Q: What does SevenNet-l3i5 (machine-learned potential) give for hexagonal Nb4B2SnAs (P-6m2)?
A: The second-order elastic constant C44 is 71.33 GPa, the Poisson's ratio (Voigt–Reuss–Hill average) is 0.326, the vL (polycrystal) is 5.276 km/s, the isotropic aggregate VS is 2.679 km/s and the Debye temperature from elastic constants is 356.2 K.

Q: What does DFT-LDA give for tetragonal MgLu2Zn (P4/mmm)?
A: The calculated Eg is 0.00 eV.

Task: estimate the MACE-MPA-0 (machine-learned potential) result for orthorhombic Zr2CoSi2 (Immm) (constrained to the Zr2PdSi2 lattice) (remark: without LO-TO splitting).
Answer: highest-frequency Γ mode without LO–TO splitting 280 cm^-1

Q: What does DFT (PBEsol) give for monoclinic CdAu2Al (Cm)?
A: The bulk modulus B0 is 113 GPa.